Simulation summary

1. InGaTe2 (R-3m): PBEsol (remark: doubtful) DOS within ~0.4 eV of EF 0.374 states/eV per atom
2. AgP2VSe6 (#5): rev-vdW-DF2 (remark: doubtful: the cells may differ in a second way, such as a distortion that only some of them made, so their differences needn't come from the stated change) formation energy -0.23 eV/atom
3. Ti3GeO8 (#10), neutral titanium vacancy defect (Vac_Ti) (site 2 of 2), 48-site supercell, all Δμ = 0 relative to the elemental phases: r2SCAN (remark: doubtful: it includes the strain energy of another functional's geometry) formation enthalpy 15.96 eV
4. ZrTiSi4(010) surface (#38), 5.4 Å slab: SevenNet-l3i5 (machine-learned potential) specific surface energy 1.98 J/m²
5. zinc-blende AlAs (F-43m), (110) surface, 10.1 Å film: PBE0@PBE electron affinity χ 4.04 eV; vs measured: AlAs (F-43m): electron affinity = 3.5 eV (300 K)
6. RuNi(10-10) surface (#166), 6.0 Å slab: PBE DOS within ~0.2 eV of EF 1.829 states/eV per atom
7. MgZnSe2(11-20) surface (#160), 6.1 Å slab: HSE06 calculated lowest direct band-gap energy E_dir 3.290 eV
8. TaMnSi4(100) surface (#12), 3.9 Å slab: PBEsol E_vac − EF 4.62 eV
9. LiZn3(0001) surface (#194), 8.7 Å slab: PBEsol E_vac − EF 4.18 eV
10. Ge3Si3N8 (#174), neutral nitrogen vacancy defect (Vac_N) (next to 3 Ge), 28-atom simulation cell: PBE+D3(BJ) net magnetic moment of the simulation cell (spin only) 1 Bohr magnetons, maximum site-projected spin moment 0.085 Bohr magnetons
11. SnO2 (P3221), (0001) surface, 8.3 Å film: MS2 E_vac − E_VBM 7.58 eV; vs measured: SnO2 (P42/mnm): ionisation energy = 7.9 eV (valence band maximum relative to vacuum)
12. NbIrGe (#62): PBE calculated Eg 0.00 eV
13. GeSi11 (#1), gallium replacing silicon (Ga_Si) (site 4 of 6), 1 out of 33: PET-MAD-S 1.6 (machine-learned potential) ΔE_sub 0.24 eV
14. MoSeTe (#62), 2D form, 3-layer-thick film: rVV10 electron affinity χ 4.11 eV
15. NbSiC2 (P3m1), (11-20) surface, 6.4 Å film: PET-OMat-S (machine-learned potential) specific surface energy 1.77 J/m²
16. ZrNbBSi(11-20) surface (#160), 5.1 Å slab: PBE E_vac − EF 3.92 eV